Q: What does HSE06 on r2SCAN geometries give for a Zn atom (bonded to 4 O; 2.62 Å from the defect) at interstitial H (charge -1; as a hydroxyl; nearest metals In at 2.4 Å, In at 2.6 Å, Zn at 2.6 Å, In at 2.6 Å and In at 3.3 Å) in amorphous phase of In-Ga-Zn-O with 2:1:1 cation stoichiometry (remark: such values missed their lab check; a learned potential made the glass; it may ionize in a larger cell; metals trap two of the electrons, and in HSE06 such forms are almost never as stable as charge +1; the sign means little, as η is near 1)?
A: The electric quadrupole interaction constant C_Q(⁶⁷Zn) is -17.3 MHz.

Q: What does r2SCAN with semicore states give for a Zn atom (bonded to 5 O at 1.93 to 2.43 Å) in amorphous In-Ga-Zn oxide (In:Ga:Zn = 1:3:6) (defect-free, quenched sample 3) (remark: such values missed their lab check; a learned potential made the glass)?
A: The electric quadrupole interaction constant C_Q(⁶⁷Zn) is -24.3 MHz.